We ran r2SCAN+rVV10 on P4mm PbTiO3(100) covered by Fm-3m Na2S(111) and found that its work of separation is 1.06 J/m², its shortest distance across is 2.30 Å and its interface dipole is -0.903 eV.

When P-1 Nb2Se9(001) covered by Pnma SrSnO3(010) is calculated with r2SCAN+rVV10, the work of separation is 0.334 J/m², the shortest distance across is 3.26 Å and the interface dipole is -1.14 eV.

When R-3m Ba3V2O8(01-12) covered by Fm-3m BaO(100) is calculated with r2SCAN+rVV10, the work of separation is 0.563 J/m², the shortest distance across is 2.51 Å and the interface dipole is -0.301 eV.

When Fd-3m LaRu2(110) on Pmc21 AlGaN2(100) [wurtzite (11-20)] is calculated with r2SCAN+rVV10 (remark: this method failed a lab check: work of separation), the work of separation is 2.50 J/m².